## Tl2HgSnTe4(100) surface [#121], 16.8 Å slab
WC results
electron affinity: 4.60 eV

## cesium dibromoiodide (CsIBr2) [#166]
rev-vdW-DF2 results
remark: doubtful: it includes the strain energy of another functional's geometry
formation energy: -1.30 eV/atom